| Formula | Space group | Case | Functional | Remark | Result |
|---|---|---|---|---|---|
| pristine Ru(0001) | - | surface Ru atom (bonded to 9 Ru, and to O of the adsorbate; 0.1 Å above the adsorbate-free surface's top heavy atom; one of 2 alike) beside the adsorbed product of the step MoO2Cl2 → MoO2Cl* + Cl*, coverage 0.99 per nm² | RPBE ΔSCF on r2SCAN+rVV10 geometries | its lab check passed, but had no case like this; the product may have lower forms | Ru 3d5/2 binding energy (referenced to the Fermi level, calibrated to one measured line) 279.90 eV; Ru 3d5/2 core-level shift with respect to the substrate line -0.09 eV |
| free-standing (100) slab of antipolar orthorhombic (Pbca) Hf0.5Zr0.5O2 with 6 cation layers | - | indexed on a 10.0 × 5.2 × 5.1 Å cell, Hf and Zr in alternate planes, with 3 H2O taken up on each face per 27 Å² cell | r2SCAN+rVV10 | this method missed its lab check | surface energy γ (mean of both faces, relative to the crystal and free H2O at 0 K) -0.50 J m-2; reaction energy per H2O taken up by the bare film (negative if exothermic) -1.510 eV |
| beta-Si3N4 | - | pair made of interstitial H and a Ge substitutional on Si (H(i)–Ge(Si)), charge 0, spin 1/2, about Cs symmetry, nucleus: N with 3 Si at 1.75 to 1.77 Å, 2.47 Å from the atom with the most spin | PBEsol on HSE06 geometries | this charge is never the stable one | isotropic hyperfine parameter A_iso of ¹⁴N 5.92 MHz; ¹⁴N dipolar HFCC A_dip (A∥ = A_iso + 2A_dip) 4.32 MHz; CQ(¹⁴N) -1.51 MHz; N↑ − N↓ in the atom's Voronoi cell 0.084 electrons |
| monoclinic Ga2O3 | - | pair made of a native O interstitial and interstitial H (O(i)–H(i)), charge -1, C1 but nearly Cs symmetry, local vibrational mode: the 5th highest of 5, mostly of atoms other than the defect's H and O | DFT (r2SCAN) | its lab check passed, but had no case like this | ν_harm 864 cm-1; harmonic vibrational frequency with ¹⁸O substituted for ¹⁶O at the defect O atom 862 cm-1 |
| vacuum-separated HfO2 (011) slab containing 8 cation planes and constructed from the non-centrosymmetric orthorhombic structure (space group Pca2_1) | - | polar axis c, bare, faces named by its polarization as cut | one-shot HSE06 on r2SCAN+rVV10 orbitals and geometries | not checked against measurements; the film left that phase as it relaxed, and what it became depends on the search | surface excess energy per unit area relative to the parent crystal, averaged over both sides 1.325 J m-2; total energy relative to the bulk m-phase (P21/c) 455.8 meV per cation |
| single Sr atom on freestanding 1H-phase TaS2 monolayer with two S vacancies on opposite faces at nearest sites | - | - | r2SCAN+rVV10 on rev-vdW-DF2 geometries | this method missed its lab check; noisy, as this method makes the sheet falsely magnetic; a lower state that displaces an atom of the sheet isn't counted | E_sheet + E_free atom − E_sheet+atom at the most stable site 5.02 eV; energy relative to an adatom on the pristine sheet at its deepest site -0.02 eV |
| threefold-coordinated Si with two O and one Si neighbours and an unpaired dangling bond, near the SiO2/Si(001) interface (model 2) | - | 0.9 Å into the amorphous SiO2 from interface 1, total charge 0, reaction: Si• + HCl → Si-Cl + H | LC-ωPBE | one path at one site in one model; a route with other bond changes is lower; not checked against measurements | energy barrier from the initial state to the transition state 0.90 eV; reverse barrier 0.79 eV |
| a shorted capacitor of wurtzite Al0.67Sc0.33N (0001) between W(110) electrodes | - | 6 cation planes thick, ordered alloy with zigzag chains of the rarer cation, bcc W strained to fit the film, abrupt single-domain model, planes counted from the interface that the polarization points away from | r2SCAN+rVV10 | not checked against measurements | mean Bader charge per cation in cation plane 1 2.18 e; mean Bader charge per cation in cation plane 2 2.22 e; mean Bader charge per cation in cation plane 3 2.22 e; mean Bader charge per cation in cation plane 4 2.22 e; mean Bader charge per cation in cation plane 5 2.22 e; mean Bader charge per cation in cation plane 6 2.08 e |
| Si(111), with one OH on each top Si atom | - | recoil ejection of H from the surface, kick along the outward normal to the H atom, which has 1 H-O bond to the surface and lies 0.01 Å below the highest atom, 1.15 nm² cell at 0 K | r2SCAN molecular dynamics | not checked against measurements | outward kinetic energy of escaped hydrogen (estimated, 5.394 eV recoil) 0.14 eV; outward kinetic energy of escaped hydrogen (estimated, 6.631 eV recoil) 1.61 eV |
| an isolated pair of neutral Ar and Ta atoms | - | lowest electronic state found, head-on collision, by centre-of-mass energy | scalar-relativistic ωB97M-V | not checked against measurements; lacks spin-orbit coupling, which matters here | closest-approach distance at 1 eV 2.292 Å; closest-approach distance at 3 eV 1.991 Å; closest-approach distance at 10 eV 1.682 Å; closest-approach distance at 30 eV 1.393 Å; closest-approach distance at 100 eV 1.087 Å |
| C | Fd-3m, No. 227 | interstitial B (B(i)), neutral, 1 unpaired electron, 1e20 defects/cm³ | PBEsol (partly with r2SCAN force constants) + T-matrix and Boltzmann transport | the same calculation in r2SCAN missed its lab check; leaves out scattering by the defect's spin or reorientation; from a small supercell, whose images affect the defect strongly | κL (300 K, massless defect, IFC perturbation only) 631 W m⁻¹ K⁻¹ |
| Si3≡C• dangling bond near the SiO2/4H-SiC polar-face interfaces, model 2 | - | 0.9 Å into the 4H-SiC from interface 2, the C face, (000-1), of 4H-SiC against SiO2, Fermi level at the VBM of 4H-SiC, against H2 molecules | DFT (r2SCAN) | one site in one model; not checked against measurements | E_form(q = 0) with respect to the H-passivated site 2.15 eV; E_form(q = -1) with respect to the H-passivated site 3.53 eV |
| aqueous oxidation of the Si-B bond of SiH2(OH)-BH3⁻ (a cluster model of boron-doped silicon) by HO2⁻ | - | 3 further explicit waters, etchant at 1 mol/L, one-step oxidation | PBE0-D3(BJ)/SMD//B3LYP-D4 | this method missed its lab check; continuum solvation is poor at so high a charge | Gibbs energy of activation at 25 °C taken as the largest increase from the reactants or any preceding minimum 80.4 kJ/mol; log10(k_Eyring/s⁻¹) per bond at 25 °C with 1 mol/L etchant -1.3 |
| Si3Ge (P-4m2) with B on 1.56% of the Ge sites (1.9×10²⁰ cm⁻³) | - | ordered alloy, periodic array of neutral dopants, at the undoped r2SCAN lattice, no spin-orbit coupling | LAK on r2SCAN geometries | not checked against measurements | energy of the conduction valley at 0.33 of the way from Γ to Z relative to the band edge (undoped host) 0.156 eV; change on doping in the energy of the conduction valley at 0.33 of the way from Γ to Z relative to the band edge -0.005 eV |
| Σ17 [001] symmetric tilt grain boundary on the (530) plane of rocksalt MgO | - | - | DFT (r2SCAN) | a lower structure may exist | distance of closest approach between Mg atoms 2.87 Å; shortest Mg-O distance 1.97 Å; distance of closest approach between O atoms 2.88 Å |
| CoCl2 (10-14) | - | reaction Co* + 2 Cl* → Co vacancy + CoCl2(g) at a top Co atom (originally bonded to 5 Cl), 1.49 nm² cell | rev-vdW-DF2//r2SCAN+rVV10 | not checked against measurements | desorption energy of the etching product 2.12 eV |
| reaction in which H2PO4⁻ cleaves the B–O bond of the borosilicate glass model fragment B(OH)2-OSi(OH)3 in an aqueous medium | - | 3 further explicit waters, etchant at 1 mol/L, an alternative to the lowest path found, associative path | ωB97M-V/C-PCM//B3LYP-D4 | this method missed its lab check | Gibbs energy of activation at 25 °C taken as the largest increase from the reactants or any preceding minimum 47.9 kJ/mol |
| ZnMe2 adsorbed on bare W(110) | - | coverage 0.88 per nm², intact | rev-vdW-DF2 | the same calculation in r2SCAN+rVV10 missed its lab check; at best metastable, as a reacted form is lower in r2SCAN+rVV10 | E_ads (negative for stable adsorption) -1.35 eV |
| 8-formula-unit anatase TiO2 cell containing 2 substitutional Sc_Ti and 2 interstitial H_i | - | lowest arrangement found, stress-free, space group P-1 | r2SCAN+rVV10 | not checked against measurements | effective co-ordination number of scandium 5.9; maximum atomic displacement of Sc relative to its ideal position 0.10 Å; maximum atomic displacement of O relative to its ideal position 0.51 Å; mean H–X distance (X = bonded atom) 0.977 Å; shortest H bond length 0.977 Å; effective co-ordination number of hydrogen 1 |
| a-In-Ga-O (cation ratio In:Ga = 1:1) | - | O atom (bonded to 4 In; 2.82 Å from the defect) at interstitial H (charge -1; as H on metal; nearest metals In at 1.8 Å, Ga at 2.3 Å, Ga at 2.9 Å, In at 3.0 Å and Ga at 3.2 Å) | DFT (r2SCAN) | not checked against measurements; a learned potential made the glass; usually not the lowest form at this charge; without the cell's charged background, about 0.2 eV higher per unit of positive charge; with the core hole its sign may differ | initial-state contribution to the O 1s binding energy shift from the average over O atoms in the defect-free film -0.22 eV; O 1s binding energy shift in the initial-state approximation, relative to the same atom without the defect -0.36 eV |
| gas-phase dissociative ionization e⁻ + CF3CF=CH2 → CF3⁺ + CH2=CF + 2 e⁻ | - | parent molecule: 2,3,3,3-tetrafluoropropene | r2SCAN-D4//ωB97X-D3(BJ) | - | thermochemical reaction threshold ΔE(0 K) 13.34 eV |
| wurtzite-type GaN with yttrium substituted on 16.7% of the cation sites | - | (0001) film at -1% biaxial strain, one quasi-random Ga40Y8N48 cell | r2SCAN+rVV10 | - | ECN(Ga) 4.0; average length of bonds to Ga 1.951 Å; ECN(Y) 4.0; average length of bonds to Y 2.205 Å; ECN(N) 3.8; average length of bonds to N 1.970 Å |
| pristine TiN(100) | - | reaction [C2H3O2]* + MoO2Cl2 → Cl* + [C2H3O2]MoO2Cl* at a full inhibitor layer of acetic acid (bound by AcOH → C2H3O2* + ½ H2; 5.6 per nm²), 1.78 nm² cell, gas at 10 Pa | transition-state theory on optB88-vdW//r2SCAN+rVV10 | not checked against measurements; from a constrained structure, not a true saddle; in the adsorbed product the ligand only bridges to the surface; with estimated vibrations | log10 of the back-reaction rate constant in s⁻¹ at 400 °C 10.3 |
| reaction SiClOC(CH3)(CHC(CH3)(O))* → acac* + SiCl* on Ni/Si-terminated NiSi(010) (axes b < a < c) | - | acac: acetylacetonate | optB88-vdW//rev-vdW-DF2 | not checked against measurements | reaction energy E_rxn, non-interacting separate adsorbates -0.24 eV |
| (CH3)3CN adlayer on the N-terminated ε-TaN(10-11) surface | - | 1.96 nm² cell | rev-vdW-DF2 | a forced packing, past saturation | work function at a coverage of 4.1 per nm² 3.56 eV; layer-averaged Bader charge of the adsorbates at a surface density of 4.1 nm⁻² -0.84 e |
| InMe3 adsorbed on AlN(0001), with NH2 on three in four of the top Al atoms and NH3 on the rest | - | coverage 1.00 per nm², intact | r2SCAN+rVV10 | the slab has an unscreened polarization field | shortest In-N bond length between adsorbate and surface 2.54 Å; largest In-C bond length change, adsorbed minus free molecule 0.025 Å |
| InGaZnO4 | P2/m, No. 10 | In monovacancy (VIn), Ga and Zn ordered in rows, charge 0, spin 1/2, on the In site with 6 O at a mean 2.19 Å, about C1 symmetry, nucleus: In with 6 O at 2.08 to 2.41 Å, 2.41 Å from the atom with the most spin | hybrid DFT (HSE06) | the state is in doubt | NQCC of ¹¹⁵In 233 MHz; EFG asymmetry (Vxx − Vyy)/Vzz 0.62; N↑ − N↓ in the atom's Voronoi cell -0.002 electrons; l = 0 projected spin population in the atom's PAW sphere -0.001 electrons; net p-electron spin within the atom's projector augmented-wave sphere -0.002 electrons |
| OH-covered amorphous SiO2 (4.1 nm⁻²) | - | etch step (*O)SiF3 + HF(g) → *OH + SiF4(g) (HF breaking the last Si-O back bond, with a neighbouring group of the surface as the proton's relay; once the site has reacted with 1 HF), at a site where one Si atom starts bonded to F at 1.56, F at 1.57, F at 1.57, O at 1.59 Å, 1.45 nm² cell | r2SCAN+rVV10 | not checked against measurements; a better way to the gas may need less; one patch of a glass that a learned potential made; one site of one small amorphous model; the surface is metastable, as it has a lower form | desorption energy (E_des) of the gas-phase product 0.37 eV |
| the aqueous equilibrium [TaO(OH)3(H2O)2] + C6H6O ⇌ [Ta(C6H5O)(OH)4(H2O)] + H2O | - | ligand, in any protonation state: phenolate | PBE0-D3(BJ)/SMD//B3LYP-D4 with no outer waters | not checked against measurements, and ωB97M-V/SMD's mean absolute error on binding constants is 8.1 log units | log_10 K (25 °C) 2.6 |
| single-layer h-BN (no substrate) with Si_B next to V_N | - | - | hybrid DFT (HSE06) | - | most stable charge state for EF at midgap 0.00 e; most positive stable charge state 1 e; most negative stable charge state -1 e |
| a free-standing (101) film of 6 cation layers cut from polar orthorhombic (Pca21) ZrO2 | - | polar axis c, with 1 × (OH⁻ added on the positive face and H⁺ added on the negative face) per 37 Å² cell | r2SCAN+rVV10 | not checked against measurements | ⟨dM–O⟩ for μ_2-O at the positive polar surface 2.03 Å; mean net Bader charge of O coordinated to 2 metal atoms at the positive polar face -1.28 e; ⟨dM–O⟩ for μ_3-O at the positive polar surface 2.18 Å; mean net Bader charge of O coordinated to 3 metal atoms at the positive polar face -1.33 e; mean bond length ⟨d⟩ between OH and its 2 cation neighbours on the face with positive bound charge 2.23 Å; average Bader charge qB of OH bridging 2 cations on the positively polarised face -0.71 e |
| the aqueous cleavage of the Si-O bond of Si(OH)3-OSn(OH)3 (a cluster model of a silicate of Sn) by F⁻ | - | 3 further explicit waters, etchant at 1 mol/L, associative path | ωB97M-V/C-PCM//B3LYP-D4 | this method missed its lab check; the metal has fewer neighbors than in many solids, so may react far more easily than its film; the metal may hold too few waters; forms with a further bridge, which can be much lower, were left out | Gibbs energy of activation at 25 °C taken as the largest increase from the reactants or any preceding minimum 61.3 kJ/mol; log10(k_Eyring/s⁻¹) per bond at 25 °C with 1 mol/L etchant 2.1 |